| Compound | Space group | Case | Functional | Remark | Result |
|---|---|---|---|---|---|
| YCuP | I41md | La substituting for Y, 1 in 10 | r2SCAN | - | a-axis length 3.948 angstrom; unit-cell parameter c 13.69 angstrom; average nearest-neighbor distance at the 12-coordinate dopant site 3.062 angstrom; relative change in volume per atom 1.505 % |
| SrPd3Au2 | P6/mmm | neutral Sr interstitial, 36-atom cell, from the pure elements | r2SCAN | - | ΔEf 0.0 eV |
| ScIn2AlO6 | C2/m | N_{O} (3-fold site), substitution level 1/24 | TM | doubtful: it includes the strain energy of another functional's geometry | substitution energy 4.6 eV |
| Sr2Sn3O8(110) surface | C2/m | slab thickness = 5.6 Å | PBEsol | - | E_vac − E_CBM 3.4 eV |
| TaW2MoAs6 | Cm | neutral Ta_{As} (next to 1 As, 1 Mo, 2 Ta and 1 W), relative to the pure elements, supercell of 30 atoms | PET-MAD-S 1.6 (machine-learned potential) | - | ΔEf 1.9 eV |
| Y2CF2(11-20) surface | P-3m1 | slab thickness = 7.3 Å | PBEsol | - | E_vac − E_CBM 1.8 eV |
| Pd2Au8Ag(110) surface | C2/m | slab thickness = 7.8 Å | HSE06 | - | electronic density of states near the Fermi level (within about 0.2 eV) 0.198 states/eV per atom |
| Hf4TiC2N3 | Immm | - | PBEsol | - | electronic density of states near the Fermi level (within about 0.2 eV) 0.314 states/eV per atom; shear modulus (VRH average) 192.3 GPa; Hill-averaged Young's modulus 465.5 GPa; Poisson's ratio (Voigt–Reuss–Hill average) 0.210; speed of sound (longitudinal, polycrystalline) 6.588 km/s; aggregate shear-wave velocity VS 3.990 km/s |